Q: What does ωB97M-V/SMD//B3LYP-D4 with no outer waters give for [CeF5]²⁻(aq) (trigonal bipyramidal, doublet)?
A: The lowest Wiberg bond order from Ce to F is 0.55 and the highest Wiberg bond order from Ce to F is 0.60.